Compound & Case & Method & Bader charge on the kicked Mo atom before the kick [e] & Mean Bader charge on the bonded S neighbors before the kick [e] \\
\hline
monolayer MoS2 with 5.7 F per nm² added & recoil ejection of MoF6S2 from the surface, center-of-mass impulse on MoF6S2 along the outward normal, with its Mo atom 2.59 Å below the highest atom and 1 Mo-S bond to the substrate, cell area 1.40 nm², T = 0 K & DFT (r2SCAN) & 2.43 & -0.53 \\